Simulation summary

3R-indium monoselenide, selenium-site zinc (ZnSe) (site 2 of 2), 1 of 14 replaced by r2SCAN+rVV10 (remark: doubtful) → net spin magnetization integrated over the cell 0.250 μB, maximum atom-resolved spin moment 0.018 μB
Ni4ZrHf3Ge4 in Pm by r2SCAN → average volume per atom 15.2 Å^3/atom
IrY2Si in C2 by LDA → electronic DOS in a window of about ±0.4 eV centered on the Fermi energy 0.738 states/eV per atom
Au3AgK4C8 in Fmmm by PBEsol → average volume per atom 24.4 Å^3/atom
PtNiFe6N2 in Fm-3m by r2SCAN (remark: doubtful: two programs disagree under PBEsol) → K0 213 GPa
GaPt2Zr2(100) surface in C2/c, 13.3 Å slab by r2SCAN+SOC → electron work function 3.88 eV
SrAu2SiSe4 in I222, (100) surface, 6.6 Å film by r2SCAN+D4 → γ_surf 0.44 J/m^2
IrRu3(11-20) surface in P-6m2, 4.0 Å slab by r2SCAN → electron work function 4.58 eV
CuHg2AlTe3Se in Pc by PBEsol → ΔHf -0.22 eV per atom
WTiMo2S8 in P3m1, Nb substituting for Mo (site 1 of 2), 1 in 6 by HSE06+D3(BJ) → electronic DOS in a window of about ±0.4 eV centered on the Fermi energy 0.126 states/eV per atom
La3GdO in Cmmm, gadolinium-site lutetium (LuGd), 1 of 6 replaced by PBEsol → lattice parameter along the a axis 7.186 angstrom, cell length b 7.195 angstrom, lattice parameter c 5.077 angstrom, doped-site bond distance d_avg, averaged over the 12 nearest neighbours 3.587 angstrom, ΔV/V (per-atom volumes) -0.065 %
Pt3Rh(11-20) surface in R-3m, 4.1 Å slab by HSE06 → electron work function 5.09 eV
Ba6Ni5O15 in R32, Se substituting for Ni (site 2 of 3), 1 in 5 by r2SCAN (remark: doubtful) → energy of substitution 0.57 eV
TiZrMg2N4 in P2/m, neutral zirconium-site vacancy (VZr), 48-atom supercell by HSE06 (remark: doubtful: the moment doesn't fit the electron count, so bands are partly filled on this k-mesh) → theoretical maximum gap around the Fermi energy 0.698 eV, theoretical energy separation between the highest filled and lowest empty states 0.000 eV, net spin magnetization integrated over the cell 2.75 μB, maximum atom-resolved spin moment 0.628 μB
InBi2S4I(010) surface in C2/m, 5.9 Å slab by HSE06 → theoretical bandgap 1.99 eV
Sr2Ga2Ge in C2/m, (010) surface, 8.4 Å film by r2SCAN+D3(BJ)-ATM → electron work function 3.31 eV